- non-crystalline SiO2 with 4.1 surface OH groups per square nanometer, reaction O-[C3H9Si]* + MoCp2H2 → O-MoH(C5H5)2* + [C3H9Si]H (MoCp2H2 = bis(cyclopentadienyl)dihydridomolybdenum) at a full inhibitor layer of (dimethylamino)trimethylsilane (bound by SiMe3(NMe2) + H* → SiC3H9* + C2H7N; 2.8 per nm²), less one molecule per cell,, lateral cell area: 1.45 nm²: optB88-vdW//r2SCAN+rVV10 (remark: not checked against measurements; from a constrained structure, not a true saddle; one patch of a glass that a learned potential made; the slab has a lower form) apparent activation energy relative to the separated reactants 2.26 eV, ΔE‡ (from the adsorbed state) 3.19 eV
- non-crystalline Al2O3 with 7.2 surface OH groups per square nanometer, reaction O-[C6H15Si]* + MoO2Cl2 → O-MoOCl2(O[C6H15Si])* at a full inhibitor layer of butyl(dimethylamino)dimethylsilane (bound by SiMe2(nBu)(NMe2) + H* → SiC6H15* + C2H7N; 2.7 per nm²), less one molecule per cell,, lateral cell area: 1.11 nm²: optB88-vdW//r2SCAN+rVV10 (remark: not checked against measurements; an unconfirmed saddle; one patch of a glass that a learned potential made; the reference layer relaxed to a lower form; the slab has a lower form) apparent activation energy relative to the separated reactants 0.23 eV, ΔE‡ (from the adsorbed state) 1.21 eV
- clean W(110), reaction WOCl4 → WOCl3* + Cl* at a full inhibitor layer of butanethiol (bound by BuSH → C4H9* + S* + ½ H2; 2.7 per nm²), lateral cell area: 1.48 nm²: rev-vdW-DF2//r2SCAN+rVV10 (remark: not checked against measurements; an unconfirmed saddle; the inhibitors move aside, over an unknown barrier; the top may be a constrained point on the way into the layer) apparent activation energy relative to the separated reactants -0.74 eV
- amorphous Si3N4 with 4.3 NH2 and 4.3 NH per 100 Å² of surface, reaction [C6H4N3]* + Ru(EtCp)2 → EtCp* + [C6H4N3]Ru(EtCp) (Ru(EtCp)2 = bis(ethylcyclopentadienyl)ruthenium) at a full inhibitor layer of benzotriazole (bound by benzotriazole + NH2* → C6H4N3* + NH3; 3.4 per nm²), lateral cell area: 1.16 nm²: HSE06-D3(BJ)//r2SCAN+rVV10 (remark: not checked against measurements; from a constrained structure, not a true saddle; its edge-sharing tetrahedra may be unusually reactive; one patch of a glass that a learned potential made; the slab has a lower form) apparent activation energy relative to the separated reactants 8.60 eV, ΔE‡ (from the adsorbed state) 9.34 eV